* Fe₂Ru₅Si in Pbam: GGA-PBEsol (remark: not the ground state) formation energy -0.1 eV per atom
* CdGeRb₄SnZn in Cm, Cm order with 50% unlike pairs: r²SCAN formation energy -0.2 eV per atom
* K3AuS2 in R32: DFT-LDA formation energy -0.8 eV per atom
* C₂SnTa₄Zn in P6̄m2: PET-OMat-S (machine-learned potential) formation energy -0.4 eV per atom